{"formula": "orthorhombic Au₂CuSr₆", "sg": "Pnnm", "xc": "DFT (r2SCAN)", "plasma frequency [eV]": 1.92, "rms Fermi velocity [×10⁵ m/s]": 3.23, "resistivity times mean free path [×10⁻¹⁶ Ω m²]": 47.7, "lowest plasma frequency [eV]": 1.80, "highest plasma frequency [eV]": 2.08, "resistivity times mean free path along best axis [×10⁻¹⁶ Ω m²]": 41.2}
{"formula": "tetragonal PdIrTi₄", "sg": "P4/mmm", "xc": "DFT (r2SCAN)", "plasma frequency [eV]": 3.75, "rms Fermi velocity [×10⁵ m/s]": 4.00, "resistivity times mean free path [×10⁻¹⁶ Ω m²]": 14.5, "lowest plasma frequency [eV]": 2.60, "highest plasma frequency [eV]": 4.21, "resistivity times mean free path along best axis [×10⁻¹⁶ Ω m²]": 11.6}
{"formula": "orthorhombic Sr₅P₉", "sg": "Fdd2", "xc": "DFT (r2SCAN)", "plasma frequency [eV]": 1.09, "rms Fermi velocity [×10⁵ m/s]": 2.28, "resistivity times mean free path [×10⁻¹⁶ Ω m²]": 99.6, "lowest plasma frequency [eV]": 0.77, "highest plasma frequency [eV]": 1.41, "resistivity times mean free path along best axis [×10⁻¹⁶ Ω m²]": 64.8}
{"formula": "hexagonal Au₂CaBa", "sg": "P6₃/mmc", "xc": "DFT (r2SCAN)", "plasma frequency [eV]": 3.29, "rms Fermi velocity [×10⁵ m/s]": 5.64, "resistivity times mean free path [×10⁻¹⁶ Ω m²]": 26.3, "lowest plasma frequency [eV]": 2.85, "highest plasma frequency [eV]": 3.49, "resistivity times mean free path along best axis [×10⁻¹⁶ Ω m²]": 23.4}
{"formula": "orthorhombic V₂NbB", "sg": "Cmcm", "xc": "DFT (r2SCAN)", "plasma frequency [eV]": 3.52, "rms Fermi velocity [×10⁵ m/s]": 2.96, "resistivity times mean free path [×10⁻¹⁶ Ω m²]": 12.7, "lowest plasma frequency [eV]": 2.60, "highest plasma frequency [eV]": 4.08, "resistivity times mean free path along best axis [×10⁻¹⁶ Ω m²]": 9.41}
{"formula": "tetragonal Sn₂Ag₂Ba", "sg": "P4/nmm", "xc": "DFT (r2SCAN)", "plasma frequency [eV]": 4.92, "rms Fermi velocity [×10⁵ m/s]": 7.55, "resistivity times mean free path [×10⁻¹⁶ Ω m²]": 15.8, "lowest plasma frequency [eV]": 3.81, "highest plasma frequency [eV]": 5.38, "resistivity times mean free path along best axis [×10⁻¹⁶ Ω m²]": 13.1}
{"formula": "trigonal Ga₂Ru₃Sc", "sg": "P3̄m1", "xc": "DFT (r2SCAN)", "plasma frequency [eV]": 4.20, "rms Fermi velocity [×10⁵ m/s]": 3.76, "resistivity times mean free path [×10⁻¹⁶ Ω m²]": 11.4, "lowest plasma frequency [eV]": 3.22, "highest plasma frequency [eV]": 4.61, "resistivity times mean free path along best axis [×10⁻¹⁶ Ω m²]": 9.55}
{"formula": "tetragonal Al₃Cu₄Mg", "sg": "P4/mmm", "xc": "DFT (r2SCAN)", "plasma frequency [eV]": 6.83, "rms Fermi velocity [×10⁵ m/s]": 10.4, "resistivity times mean free path [×10⁻¹⁶ Ω m²]": 11.8, "lowest plasma frequency [eV]": 6.82, "highest plasma frequency [eV]": 6.83, "resistivity times mean free path along best axis [×10⁻¹⁶ Ω m²]": 11.7}
{"formula": "tetragonal Ir₉Ta₂Sc", "sg": "P4/mmm", "xc": "DFT (r2SCAN)", "plasma frequency [eV]": 5.17, "rms Fermi velocity [×10⁵ m/s]": 5.47, "resistivity times mean free path [×10⁻¹⁶ Ω m²]": 10.8, "lowest plasma frequency [eV]": 4.86, "highest plasma frequency [eV]": 5.32, "resistivity times mean free path along best axis [×10⁻¹⁶ Ω m²]": 10.1}
{"formula": "La2MnC4", "sg": "Ibam", "xc": "DFT (r2SCAN)", "plasma frequency [eV]": 1.68, "rms Fermi velocity [×10⁵ m/s]": 2.06, "resistivity times mean free path [×10⁻¹⁶ Ω m²]": 38.3, "lowest plasma frequency [eV]": 1.45, "highest plasma frequency [eV]": 2.05, "resistivity times mean free path along best axis [×10⁻¹⁶ Ω m²]": 27.4}
{"formula": "monoclinic Ag₄SbTe₂", "sg": "C2", "xc": "r²SCAN+rVV10", "plasma frequency [eV]": 2.11, "rms Fermi velocity [×10⁵ m/s]": 3.91, "resistivity times mean free path [×10⁻¹⁶ Ω m²]": 45.4, "lowest plasma frequency [eV]": 1.60, "highest plasma frequency [eV]": 2.48, "resistivity times mean free path along best axis [×10⁻¹⁶ Ω m²]": 34.1}
{"formula": "orthorhombic InPt₁₂Sb₃", "sg": "Fmm2", "xc": "DFT (r2SCAN)", "plasma frequency [eV]": 2.41, "rms Fermi velocity [×10⁵ m/s]": 3.33, "resistivity times mean free path [×10⁻¹⁶ Ω m²]": 30.7, "lowest plasma frequency [eV]": 1.27, "highest plasma frequency [eV]": 2.95, "resistivity times mean free path along best axis [×10⁻¹⁶ Ω m²]": 21.9}
{"formula": "Ca3Co4Ge4", "sg": "I-43m", "xc": "DFT (r2SCAN)", "plasma frequency [eV]": 1.69, "rms Fermi velocity [×10⁵ m/s]": 1.82, "resistivity times mean free path [×10⁻¹⁶ Ω m²]": 35.3}
{"formula": "cubic FeMn₂V", "sg": "F4̄3m", "xc": "DFT (r2SCAN)", "plasma frequency [eV]": 5.09, "rms Fermi velocity [×10⁵ m/s]": 3.74, "resistivity times mean free path [×10⁻¹⁶ Ω m²]": 8.10, "spin polarisation of current [%]": 40}
{"formula": "tetragonal AgPd₂Ca", "sg": "P4/mmm", "xc": "DFT (r2SCAN)", "plasma frequency [eV]": 5.30, "rms Fermi velocity [×10⁵ m/s]": 8.35, "resistivity times mean free path [×10⁻¹⁶ Ω m²]": 15.5, "lowest plasma frequency [eV]": 5.23, "highest plasma frequency [eV]": 5.33, "resistivity times mean free path along best axis [×10⁻¹⁶ Ω m²]": 15.1}
{"formula": "monoclinic Ir₂RuTe₆", "sg": "C2/m", "xc": "DFT (r2SCAN)", "plasma frequency [eV]": 0.92, "rms Fermi velocity [×10⁵ m/s]": 2.48, "resistivity times mean free path [×10⁻¹⁶ Ω m²]": 152, "lowest plasma frequency [eV]": 0.59, "highest plasma frequency [eV]": 1.18, "resistivity times mean free path along best axis [×10⁻¹⁶ Ω m²]": 96.3}